DFT results

[r²SCAN] melt-quenched amorphous Al2O3, Ag interstitial (Ag_{i}), mean value for the sites sampled (remark: the same calculation in HSE06 failed its lab check; a learned potential made the glass): E(+3/+2) - E_VBM = -0.88 eV, E(+2/+1) - E_VBM = -0.23 eV, E(+1/0) - E_VBM = 3.46 eV, E(0/-1) - E_VBM = 3.27 eV, E(+1/-1) - E_VBM = 3.37 eV
[r2SCAN+rVV10] melt-quenched amorphous Al19.6Hf12Si6O56.1N6.2 (remark: a learned potential made the glass; this method failed its lab check; its conductivities tend to be low): κAF(600 K) = 1.10 W/m·K
[r2SCAN+rVV10] melt-quenched amorphous arsenic-tellurium-selenium (28 at.% As, 65 at.% Te and 7 at.% Se) (remark: a learned potential made the glass): electronic dielectric constant = 17.1, static permittivity εs = 32.4
[r²SCAN] melt-quenched amorphous HfO2, substitutional C impurity at the Hf site (C_{Hf}), site-averaged, EF at VBM, chemical potentials referenced to graphite and hcp Hf (remark: the same calculation in HSE06 failed its lab check; a learned potential made the glass): formation energy in charge state +1 = 8.19 eV, formation energy in charge state 0 = 8.60 eV, formation energy in charge state -1 = 12.28 eV, formation energy in charge state -2 = 14.57 eV
[r2SCAN+rVV10] amorphous Si92Mg8 oxide (remark: a learned potential made the glass; the cells have voids): minimum thermal conductivity κ_min at 300 K from the Cahill model = 1.1 W/m·K, Cahill-Pohl minimum thermal conductivity at high temperature = 1.2 W/m·K, longitudinal acoustic (LA) sound velocity vLA = 5.91 km s⁻¹, transverse elastic wave velocity = 3.59 km s⁻¹
[HSE06] amorphous ZrO2, As on O's site, mean over sites (remark: this method missed its lab check; a learned potential made the glass): E_vert(0→+1) referenced to the valence band maximum = 1.61 eV, vertical transition level (0 → +1), depth below the conduction band minimum = 3.62 eV, E_vert(0→-1) referenced to the valence band maximum = 3.93 eV, vertical transition level (0 → -1), depth below the conduction band minimum = 1.30 eV, E_vert(-1→0) referenced to the valence band maximum = 2.08 eV, vertical transition level (-1 → 0), depth below the conduction band minimum = 3.13 eV
[r2SCAN+rVV10] melt-quenched amorphous Al23.7P8.8B4O63.5 (remark: a learned potential made the glass): harmonic specific heat at 100 K = 0.254 kJ/(kg K), harmonic specific heat at 150 K = 0.415 kJ/(kg K), harmonic specific heat at 200 K = 0.556 kJ/(kg K), harmonic specific heat at 250 K = 0.673 kJ/(kg K), harmonic specific heat at 300 K = 0.770 kJ/(kg K), harmonic specific heat at 400 K = 0.912 kJ/(kg K)
[r2SCAN+rVV10] melt-quenched amorphous antimony-tellurium-selenium-sulfur (22 at.% Sb, 32 at.% Te, 24 at.% Se and 22 at.% S) (remark: a learned potential made the glass; this method failed its lab check; its conductivities tend to be low): κAF(600 K) = 0.154 W/m·K
[HSE06] amorphous La2Hf2O7, Y on La's site (remark: this method failed its lab check; a learned potential made the glass; the carrier often lies away from the defect): CTL standard deviation across sites, (+1/0), relative to E_VBM = 0.14 eV, CTL standard deviation across sites, (0/-1), relative to E_VBM = 0.24 eV
[r2SCAN+rVV10] melt-quenched amorphous Si20.1Y13.2Mg3.3O63.4 (remark: a learned potential made the glass): electronic dielectric constant = 2.90, static permittivity εs = 9.23
[r²SCAN] melt-quenched amorphous InGaZnO4, In antisite on the Ga site (In_{Ga}), mean over sites, Fermi level at the valence band's top, against tetragonal In and α-Ga (remark: the same calculation in HSE06 failed its lab check; a learned potential made the glass): formation energy in charge state +1 = 1.40 eV, formation energy in charge state 0 = 1.24 eV
[r2SCAN+rVV10] amorphous Si94Zr6 oxynitride with 28% N (remark: a learned potential made the glass): average Born effective charge of N = -2.10 e, average Born effective charge of O = -1.78 e, average Born effective charge of Si = 3.22 e, average Born effective charge of Zr = 4.27 e